First-principles data

We ran ωB97M-V//r2SCAN+rVV10 with a CCSD(T) cluster correction on the etch step (*O)3Si(OH) + COF2(g) → (*O)3SiF + COF(OH)(g) (COF2 replacing OH) on amorphous SiO2 with 4.1 OH per nm² (at a site where one Si atom starts bonded to O at 1.59, O at 1.61, O at 1.64, O at 1.65 Å, 1.45 nm² cell) (remark: not checked against measurements; one patch of a glass that a learned potential made; one site of one small amorphous model; the surface is metastable, as it has a lower form) and found that its ΔE_ads before reaction (negative if bound) is -0.46 eV, its energy of reaction between the separated reactants and the separated products is -0.74 eV, its ΔE_rxn (separated reactants → adsorbed products, before desorption) is -1.09 eV and its E_des of the gaseous product is 0.35 eV.
We ran r2SCAN+rVV10 on defective WZ Zn0.67Mg0.33O with an uncompensated vacancy fraction of 2.08% on the O sublattice (zero external stress, random alloy modelled by one Zn32Mg16O47 SQS) and found that its mean BEC of Zn perpendicular to c is 1.98 e, its average cc component of the Born effective charge tensor of Zn is 2.04 e, its mean BEC of Mg perpendicular to c is 1.90 e, its average cc component of the Born effective charge tensor of Mg is 1.98 e, its mean BEC of O perpendicular to c is -2.00 e and its average cc component of the Born effective charge tensor of O is -2.06 e.
We ran r2SCAN+rVV10 on the reaction [C2H6N]* + Mo(PhEt)2 → [C2H6N]Mo(PhEt)* + PhEt (Mo(PhEt)2 = bis(ethylbenzene)molybdenum) at a full inhibitor layer of bis(dimethylamino)dimethylsilane (bound by SiMe2(NMe2)2 → SiC4H12N* + C2H6N*; 1.1 per nm²), less one molecule per cell, on bare TiN(100) (1.78 nm² cell) (remark: not checked against measurements; a structure isn't fully relaxed; from a constrained structure, not a true saddle; its electronic state is in doubt; the true top may be higher) and found that its ΔE‡ relative to the separated reactants is 1.30 eV.
When gaseous TaCl2I (name: dichloroiodotantalum) is calculated with ωB97X-D3(BJ) (remark: a ground state's spin is unsure), the harmonic frequency ω_1 (of 6 modes, lowest first) is 56 cm^-1, the harmonic frequency ω_2 (of 6 modes, lowest first) is 61 cm^-1, the harmonic frequency ω_3 (of 6 modes, lowest first) is 86 cm^-1, the harmonic frequency ω_4 (of 6 modes, lowest first) is 226 cm^-1, the harmonic frequency ω_5 (of 6 modes, lowest first) is 402 cm^-1 and the harmonic frequency ω_6 (of 6 modes, lowest first) is 402 cm^-1.